Simulation summary

Calculations on YRu2Ga2C in P4/mmm, tetragonal with r²SCAN yield a real part of the relative permittivity at 633 nm of -1.8 and an ε2 at 633 nm of 16.
Calculations on Nb2VW in Fm-3m, cubic with r²SCAN yield a real part of the relative permittivity at 633 nm of 1.0 and an ε2 at 633 nm of 24.
Calculations on SrZn3As3 in P6_3/m, hexagonal with r²SCAN+rVV10 yield a real part of the relative permittivity at 633 nm of 4.7 and an ε2 at 633 nm of 1.9.
With r²SCAN, we obtain for YGeS in P4/nmm, tetragonal a real part of the relative permittivity at 633 nm of -3.0 and an ε2 at 633 nm of 5.0.
Calculations on BaCaZn2Ge2 in P-3m1, trigonal with r²SCAN yield a real part of the relative permittivity at 633 nm of 5.1 and an ε2 at 633 nm of 24.
With r²SCAN, we obtain for Ti2MoSn in P4/mmm, tetragonal a real part of the relative permittivity at 633 nm of 5.4 and an ε2 at 633 nm of 28.
With r²SCAN, we obtain for MgInAl2 in P4mm a real part of the relative permittivity at 633 nm of -50 and an ε2 at 633 nm of 23.
With r²SCAN, we obtain for LuOsB2 in Pnma, orthorhombic a real part of the relative permittivity at 633 nm of 12 and an ε2 at 633 nm of 21.
Calculations on TiCu4ZnAl2 in I4_1/amd, tetragonal with r²SCAN yield a real part of the relative permittivity at 633 nm of 2.6 and an ε2 at 633 nm of 23.
Calculations on SrPd3Zn2 in P6/mmm, hexagonal with r²SCAN yield a real part of the relative permittivity at 633 nm of -4.7 and an ε2 at 633 nm of 18.
With r²SCAN, we obtain for ScTiN2 in P4/mmm, tetragonal a real part of the relative permittivity at 633 nm of 1.2 and an ε2 at 633 nm of 2.8.
Calculations on Y2Cu3Zn5 in P-4m2, tetragonal with r²SCAN yield a real part of the relative permittivity at 633 nm of -14 and an ε2 at 633 nm of 8.1.